Computed values

Calculations on a Si dangling bond (backed by three Si, a centre of the Pb family) with added NH2 near the interface of SiO2 on (001) silicon (model 3) (Si side of interface 1, d = 0.9 Å) with DFT-HSE06 (remark: one site in one model) yield a net spin moment of the cell at charge 0 of 0.00 μB.